* Zr3CaN4 (P6_3/mmc): DFT-r2SCAN average net Bader charge per Ca atom 1.40 e, average net Bader charge per Zr atom 2.10 e, average net Bader charge per N atom -1.92 e
* CrSnSe3 (P21/m): r2SCAN+rVV10 average net Bader charge per Cr atom 1.23 e, average net Bader charge per Sn atom 1.11 e, average net Bader charge per Se atom -0.78 e
* Ta11Nb5 (Pm): DFT-r2SCAN average net Bader charge per Ta atom -0.06 e, average net Bader charge per Nb atom 0.13 e
* WCr5 (Cmmm): DFT-r2SCAN average net Bader charge per W atom -0.62 e, average net Bader charge per Cr atom 0.12 e